Formula & Symmetry & Case & Functional & Remark & Top optical phonon [cm⁻¹] \\
\hline
hexagonal CFO₃RbSr & P6̄m2 & - & PBEsol & without LO-TO splitting & 1432 \\
monoclinic C₂Ge₃Sn₅ & Cm & - & r2SCAN & without LO-TO splitting & 562 \\
orthorhombic intermetallic Zr₂Zn₃Ga & Pmm2 & - & HSE06 & without LO-TO splitting & 254 \\
SrCr2C2 & I4/mmm & +1% biaxial strain in the (001) plane & r2SCAN & without LO-TO splitting & 565 \\